Calculated properties

H_i defect in amorphous In-Sn oxide, cation ratio In:Sn = 5:1 by DD-PBE0 (remark: a learned potential made the glass; not checked against measurements; some of its traps are shallow in r2SCAN, and may ionise in a larger cell) → site-to-site standard deviation of the +1/-1 thermodynamic transition level 0.29 eV, site-to-site standard deviation of the +1/-1 thermodynamic transition level, allowing any energy-lowering hop in each charge state 0.29 eV